Calculations on Na2LiCoH6 (P-3m1) with HSE06 yield an E_form of -0.34 eV/atom.